compound, functional, result
Pnma NaMgF3(001) on Fm-3m PbSe(110), r2SCAN+rVV10 with HSE06 band edges, valence offset (film less substrate) -5.75 eV
tetragonal BaMoO₄ (001)/hexagonal K₃As (101̄1) junction, r2SCAN+rVV10 with HSE06 band edges, valence offset (film less substrate) -4.69 eV; conduction offset (film less substrate) 0.10 eV
cubic GeTe (110)/rhombohedral Ba₂NF (101̄4) junction, r2SCAN+rVV10 with HSE06 band edges, valence offset (film less substrate) 1.18 eV; conduction offset (film less substrate) -0.38 eV
cubic ZrO₂ (110)/rhombohedral RbIO₃ (112̄0) junction, r2SCAN+rVV10 with HSE06 band edges, valence offset (film less substrate) 0.04 eV; conduction offset (film less substrate) 1.45 eV